First-principles data

We ran r2SCAN+rVV10 on one Cs adatom on defective free-standing monolayer 1T-PtSe2 (one Pt vacancy) (where it lands from below) and found that its Bader charge of Cs is 0.86 e, its Hirshfeld moment of Cs is 0.01 μB, its net spin moment is 1 μB, its shortest Cs-Se distance is 3.69 Å and its shortest Cs-Pt distance is 3.71 Å.